Calculated properties

SiI3 adsorbed on Si-terminated tetragonal MoSi2(112) precovered with 7.3 Si per nm², 1.24 nm² cell by rev-vdW-DF2 (remark: this method missed its lab check on clean surfaces; the surface itself rearranges; the layer rearranges into a lower form than its reference; the search may have missed a lower arrangement of the layer) => reaction energy to form it from the gases HI, SiH4 and H2 -3.39 eV, ΔΔE_ads vs. clean surface (positive = weaker binding) 0.19 eV
subsurface carbon occupying an interstitial position in Pd(111), 1.7 C/nm², most stable site at depth ≤ 2.15 Å by rev-vdW-DF2 => height of the carbon atom over the uppermost atoms of the pristine surface -0.96 Å, distance between C and the closest Pd atom 2.00 Å, Bader charge on C -0.27 e
amorphous 4:1:1 indium-gallium-zinc oxide, O atom (bonded to 3 In and 1 Zn; 2.57 Å from the defect) at interstitial H (charge -1; as H on metal; nearest metals In at 1.8 Å, In at 2.0 Å, In at 2.9 Å, In at 3.0 Å and Ga at 3.0 Å) by LAK on r2SCAN geometries (remark: such values missed their lab check; a learned potential made the glass; usually not the lowest form at this charge) => nuclear quadrupole coupling constant C_Q of ¹⁷O 2.65 MHz
Mo3Si(110)-Si surface carrying an atomic C adlayer, simulation cell of 1.35 nm² in the surface plane by optB88-vdW//rev-vdW-DF2 (remark: not checked against measurements; the surface itself rearranges; lies above a mixture of thinner and denser layers in rev-vdW-DF2) => E_f per adsorbate at 5.9 nm⁻² (average, referenced to CH4(g) and H2(g)) 2.29 eV, E_f per adsorbate at 11.8 nm⁻² (average, referenced to CH4(g) and H2(g)) 2.10 eV
surface reaction CH3NHCH2_ads → CH3NHCH_ads + H_ads on single-crystal Ru(0001) by r2SCAN+rVV10//rev-vdW-DF2 (remark: the same calculation in rev-vdW-DF2 missed its lab check) => reaction barrier measured from the adsorbed reactant 0.35 eV
reaction Mo(PhMe)* → Mo* + PhMe* on Mo(110) by harmonic transition-state theory on rev-vdW-DF2 (remark: this method missed its lab check on barriers) => log10 of the forward rate coefficient in s⁻¹ at 200 °C 8.7, log10 of the forward rate coefficient in s⁻¹ at 300 °C 9.5, log10 of the forward rate coefficient in s⁻¹ at 400 °C 10.0, log10 of the reverse rate coefficient in s⁻¹ per surface site at 300 °C, for unit coverages of the reacting species 9.1
zincite (zinc monoxide), N_O, lowest formation energy configuration for each q by HSE06 hybrid DFT (remark: not checked against measurements) => lowest principal value of the force dipole tensor at defect charge q = -1, Fermi level at the top of the valence band (positive when it dilates the crystal) 0.4 eV, middle of the three eigenvalues of the elastic dipole P, charge state q = -1, Fermi level pinned at the VBM, P > 0 for expansion 0.4 eV, elastic dipole tensor, max. principal value (q = -1, E_F at VBM, > 0 for expansion) 1.3 eV
a proton bound to O at the head-to-tail 90° domain wall on (101) in tetragonal PbTiO3, charge +1, defect at (0.5, 0, 0.5) of the non-polar parent's cell, one defect per 89 Å² of wall by HSE06 on r2SCAN+rVV10 geometries (remark: not checked against measurements; the periodic cell distorts the wall's potential step; uncorrected for its images' field, which can attract the wall) => trapping energy of the defect at the domain wall, positive if attractive 0.129 eV, abs(ΔE) between the two domains 0.001 eV
reaction Hf(SiH3)4(g) + e⁻ → Hf(SiH3)3⁻(g) + SiH3(g) by r2SCAN-D4//ωB97X-D3(BJ) (remark: not checked against measurements; a ground state's spin is unsure) => 0 K thermochemical limit for the reaction 0.78 eV
zinc-blende Si0.5Ge0.5 [F-43m, #216], B_Ge, an ordered alloy, charge -1, atom: Ge with 4 Si at 2.40 to 2.44 Å, 3.8 Å from the defect by r2SCAN ΔSCF (remark: such values missed their lab check; one k-point can split like atoms by about 0.3 eV) => Ge 2p binding energy shift with respect to the pristine bulk -0.30 eV, Ge 2p initial-state CLS vs. defect-free bulk -0.29 eV, screening contribution to the Ge 2p binding-energy shift with respect to the pristine crystal -0.01 eV
α-PbO2-phase TiO2 with 2 V on the Ti sublattice and 2 N on the O sublattice per 8-f.u. supercell, most stable configuration found, fully relaxed cell, P21 symmetry by HSE06 on r2SCAN+rVV10 geometries (remark: not checked against measurements; the α-PbO2-type cell's phonons weren't tested) => calculated band gap E_g 2.9 eV
amorphous SiO2 with 4.1 OH/nm², reaction O-H* + SiH(NMe2)3 → O-Si(NMe2)3* + H2 (SiH(NMe2)3 = tris(dimethylamino)silane), 10 Pa gas pressure, 1.45 nm² cell by transition-state theory on optB88-vdW//r2SCAN+rVV10 (remark: r2SCAN+rVV10 missed its lab check on sticking probabilities; one patch of a glass that a learned potential made; the slab has a lower form; with estimated vibrations) => log10 of the net turnover frequency in s⁻¹ at 150 °C, neglecting competing reactions -4.8, log10 of the net turnover frequency in s⁻¹ at 250 °C, neglecting competing reactions -3.6, log10 of the net turnover frequency in s⁻¹ at 350 °C, neglecting competing reactions -3.6, log10 of the net turnover frequency in s⁻¹ at 450 °C, neglecting competing reactions -3.5